First-principles data

monoclinic Ga2O3, Os_Ga center, charge +1, spin 1, on the Ga site with 6 O at a mean 2.00 Å, about Cs symmetry, nucleus: Ga with 4 O at 1.82 to 1.90 Å, 3.36 Å from the atom with the most spin by r²SCAN on HSE06 geometries -> quadrupole coupling eQVzz/h of ⁶⁹Ga 21.1 MHz, net spin on the atom (in its Voronoi cell) 0.007 electrons
bare C54-TiSi2(001), surface Ti atom (bonded to 8 Si, and to Se of the adsorbate; level with the adsorbate-free surface's top heavy atom) beside intact adsorbed H2Se, coverage 0.64 per nm² by PBEsol ΔSCF on r²SCAN+rVV10 geometries (remark: its lab check passed, but had no case like this; the thin slab distorts; the surface is metastable, as it has a lower form; at best metastable, as a reacted form is lower) -> core-level Ti 2p3/2 binding-energy shift (relative to the substrate's own line) 0.44 eV
4H-SiC [P63mc], Mg_Si-C_Si complex, 4H polytype, charge +1, spin 3/2, on the hexagonal site of Si and the quasi-cubic site of Si, about Cs symmetry, nucleus: C with 3 Si at 1.85 to 1.87 Å, with the most spin by DD-PBE0 on HSE06 geometries -> isotropic ¹³C hyperfine coupling a 33.5 MHz, axial ¹³C hyperfine coupling b (A∥ = a + 2b) 19.4 MHz, net spin on the atom (in its Voronoi cell) 0.708 electrons
solid Mo(C9H14N2)(CO)5 (C9H14N2 has SMILES C=CCN1[C-]=[N+](CC=C)CC1), molecular crystal, space group P21/c, 4 formula units per primitive cell, hypothetical packing copied from the W analogue by rev-vdW-DF2 (remark: this method missed its lab check on differences between like compounds; melting and decomposition are ignored; this method overstates metal-organics' vapor pressures, on average over tenfold; this functional's sublimation energies depend on the pseudopotentials) -> log10 of the vapor pressure in Pa (25 °C) -2.7, log10 of the vapor pressure in Pa (50 °C) -1.0, log10 of the vapor pressure in Pa (100 °C) 1.6, log10 of the vapor pressure in Pa (150 °C) 3.7, sublimation temperature at a vapor pressure of 1 Torr 384 K
(-111)-oriented monoclinic HfO2 after surface hydroxylation (2.3 × 10¹⁴ terminal and 2.3 × 10¹⁴ bridging OH groups/cm²), C atom (in C4H13N2OZr; bonded to 3 H and N; one of 4 alike) of the adsorbed product of the step O-Zr(NMe2)3* + H2O → O-Zr(NMe2)2(OH)* + HNMe2 (earlier: Zr(NMe2)4 binds at O-H and loses NMe2 as HNMe2), coverage 0.76 per nm² by PBEsol ΔSCF on r²SCAN+rVV10 geometries (remark: not checked against measurements; the product may have lower forms) -> core-level C 1s binding-energy shift (relative to C bonded to 3 H and N in gaseous Zr(NMe2)4, a mean over 8 such atoms) -0.64 eV
shorted MIM structure with ruthenium-terminated RuAl(001) plates and a (001)-oriented P4mm PbTiO3 insulator, 16 cation planes thick, ending in TiO2 below and PbO above, CsCl-type RuAl strained to fit the film, abrupt single-domain model, polarized toward the top interface, planes counted from the interface that the polarization points away from by r²SCAN+rVV10 (remark: not checked against measurements; the electrode is strained by up to 8.0%) -> out-of-plane polar cation-anion offset in cation plane 7 0.33 Å, out-of-plane polar cation-anion offset in cation plane 8 0.45 Å, out-of-plane polar cation-anion offset in cation plane 9 0.33 Å, out-of-plane polar cation-anion offset in cation plane 10 0.46 Å, out-of-plane polar cation-anion offset in cation plane 11 0.33 Å, out-of-plane polar cation-anion offset in cation plane 12 0.46 Å
CoAl [Pm-3m], Br bound to the Al vacancy, Br next to 8 Co and 6 Al by r²SCAN+rVV10 on rescaled r²SCAN geometries (remark: not checked against measurements; run without spin, though r2SCAN would give the crystal moments; the small cell strains the interstitial, raising its energy) -> binding energy of interstitial Br to the vacancy (positive if they attract, without zero-point energy) 7.75 eV, binding energy of interstitial Br to the vacancy (positive if they attract, with zero-point energy from r2SCAN) 7.79 eV
gaseous ZnPh2, name: diphenylzinc by G0W0@ωB97X-D3(BJ)//ωB97X-D3(BJ) (remark: not checked against measurements) -> binding energy of occupied level 8 (counted from the highest, with levels of like energy grouped) 14.3 eV, binding energy of occupied level 9 (counted from the highest, with levels of like energy grouped) 14.6 eV, binding energy of occupied level 10 (counted from the highest, with levels of like energy grouped) 15.1 eV, binding energy of occupied level 11 (counted from the highest, with levels of like energy grouped) 15.3 eV, binding energy of occupied level 12 (counted from the highest, with levels of like energy grouped) 16.4 eV, binding energy of occupied level 13 (counted from the highest, with levels of like energy grouped) 16.6 eV
monoclinic ZrO2 [P21/c], Cl on O's site, on the O site with 3 Zr neighbours at a mean 2.09 Å, net spin 1 μB at charge 0 and 0 μB at charge -1 by HISS (remark: a lower electronic state was found; such barriers missed their lab check, and real ones can be far lower) -> classical capture barrier from the configuration-coordinate curves (electron capture at charge 0) 0.08 eV, Marcus capture barrier (electron capture at charge 0) 0.09 eV
a-Al2O3 on a-InGaZn4O7, added O atom (bonded to 2 Al at 1.75 to 1.83 Å and 1 In at 2.29 Å; 1.4 Å into the amorphous Al2O3 from the interface) at interstitial O (charge 0; 1.4 Å into the amorphous Al2O3 from the interface) in a stack by HSE06 hybrid DFT (remark: one small model of the interface; includes a wider rearrangement of the stack; atoms move off their sites) -> intrinsic-atomic-orbital (IAO) charge of O (ground state) -0.89 e
NiSi2 [Fm-3m], Au impurity, rich limits set by the pure elements or spontaneous vacancies, ignoring other compounds by RPBE on r²SCAN geometries (remark: the same calculation in r2SCAN missed its lab check) -> equilibrium activation energy of diffusion by Si vacancies, from its most stable site (Ni-rich) 1.46 eV, equilibrium activation energy of diffusion by Si vacancies, from its most stable site (Si-rich) 1.93 eV
HfO2 on Ge(001), added Cl atom (bonded to 1 Ge at 2.22 Å and 1 Hf at 3.03 Å with an angle of 125°; 1.2 Å into the amorphous HfO2 from the interface) at a Ge dangling bond (backed by three Ge) with added Cl (charge 0; 0.2 Å into the amorphous HfO2 from the interface) in a stack by r²SCAN ΔSCF on HSE06 geometries (remark: atoms' shifts narrowly missed their lab check; one small model of the interface; includes a wider rearrangement of the stack) -> core-level Cl 2p3/2 binding energy (from the valence band maximum of Ge, calibrated to one measured line) 198.89 eV
ZB InP, H_i-B_In complex, charge -1, atom: B with 1 H at 1.21 Å and 3 P at 2.05 Å, part of the defect by r2SCAN meta-GGA -> Bader charge of B (ground state) 0.97 e
amorphous In-Zn-O with In:Zn = 1:2, Zn atom (bonded to 4 O at 1.92 to 2.02 Å), defect-free, quenched sample 6 by r²SCAN with semicore states (remark: such values missed their lab check; a learned potential made the glass) -> quadrupole coupling C_Q of ⁶⁷Zn -15.5 MHz
amorphous Ga-Zn-O with Ga:Zn = 1:2, Zn atom (bonded to 5 O; 3.91 Å from the defect) at an O vacancy holding two H (charge +2; as one H on metal and a hydroxyl; the missing O was bonded to 1 Ga and 3 Zn; nearest metals Ga at 1.7 Å, Zn at 2.3 Å, Zn at 2.8 Å, Zn at 3.0 Å and Zn at 3.4 Å) by LAK on r²SCAN geometries (remark: such values missed their lab check; a learned potential made the glass) -> quadrupole coupling C_Q of ⁶⁷Zn -23.6 MHz
near-interface O vacancy in SiO2/Si(111), 2.2 Å into the amorphous SiO2 from interface 2, at a site bonded to 2 Si, Fermi level at the VBM of Si, against O2 molecules by HISS (remark: one site in one model; its rebonding leaves an atom further out short of a bond; not checked against measurements) -> formation energy (charge +2) 5.90 eV